## 2H-WS$_{2}$ (P63/mmc) substitutionally doped with phosphorus to 5.7×10²⁰ cm⁻³ (1.56% of the sulfur sites), bulk layered crystal, periodic array of neutral dopants, at the undoped r2SCAN+rVV10 lattice, no spin-orbit coupling
LAK on r2SCAN+rVV10 geometries results
remark: not checked against measurements
penetration of the Fermi level into the valence band: 0.333 eV
E$_{C}$ − E$_{F}$: 1.471 eV

## SiGe (F-43m) with B on 6.25% of the Ge sites (1.5×10²¹ cm⁻³), ordered alloy, periodic array of neutral dopants, at the undoped r2SCAN lattice, no spin-orbit coupling
HSE06 on r2SCAN geometries results
remark: not checked against measurements
hole Fermi energy E$_{v}$ − E$_{F}$ of the undoped host at equal hole density in the rigid-band approximation: 0.446 eV
g(E$_{F}$) of the undoped host in the rigid-band model at equal hole concentration: 5.4e+21 per eV per cm³

## InP (space group F-43m) doped with 7.3×10²⁰ cm⁻³ Be occupying 3.7% of the In sublattice, periodic array of neutral dopants, at the undoped r2SCAN+rVV10 lattice, no spin-orbit coupling
LAK on r2SCAN geometries results
remark: not checked against measurements
distance of E$_{F}$ below the VB edge (undoped host, equal number of holes, jellium countercharge): 0.184 eV

## Si-substituted GaAs (F-43m, As-site dopant fraction 6.25%, dopant concentration 1.4×10²¹ cm⁻³), periodic array of neutral dopants, at the undoped r2SCAN lattice, no spin-orbit coupling
r²SCAN results
remark: not checked against measurements
hole Fermi energy E$_{v}$ − E$_{F}$ of the undoped host at equal hole density in the rigid-band approximation: 0.348 eV
g(E$_{F}$) of the undoped host in the rigid-band model at equal hole concentration: 6.4e+21 per eV per cm³

## InP (space group F-43m) doped with 6.1×10²⁰ cm⁻³ Ge occupying 3.12% of the P sublattice, periodic array of neutral dopants, at the undoped r2SCAN+rVV10 lattice, no spin-orbit coupling
TASK on r2SCAN geometries results
remark: not checked against measurements
hole Fermi energy E$_{v}$ − E$_{F}$ of the undoped host at equal hole density in the rigid-band approximation: 0.183 eV
g(E$_{F}$) of the undoped host in the rigid-band model at equal hole concentration: 5.1e+21 per eV per cm³

## InP (F-43m) with Be on 1.56% of the In sites (3.1×10²⁰ cm⁻³), periodic array of neutral dopants, at the undoped r2SCAN+rVV10 lattice, no spin-orbit coupling
LAK on r2SCAN geometries results
remark: not checked against measurements
distance of E$_{F}$ below the VB edge (undoped host, equal number of holes, jellium countercharge): 0.105 eV

## 3C-SiC (space group F-43m) doped with 1.5×10²¹ cm⁻³ Ga occupying 3.12% of the Si sites, periodic array of neutral dopants, at the undoped r2SCAN lattice, no spin-orbit coupling
HSE06 on r2SCAN geometries results
remark: not checked against measurements
hole Fermi energy E$_{v}$ − E$_{F}$ of the undoped host at equal hole density in the rigid-band approximation: 0.164 eV
g(E$_{F}$) of the undoped host in the rigid-band model at equal hole concentration: 1.3e+22 per eV per cm³

## Si$_{3}$Ge in the P-4m2 structure with 0.694% substitution of Si by In (2.5×10²⁰ cm⁻³), ordered alloy, periodic array of neutral dopants, site beside 2 Si and 2 Ge, at the undoped r2SCAN lattice, site symmetry mm2, no spin-orbit coupling
TASK on r2SCAN geometries results
remark: not checked against measurements; another form is close in energy, and other methods may prefer it
distance of E$_{F}$ below the VB edge (undoped host, equal number of holes, jellium countercharge): 0.164 eV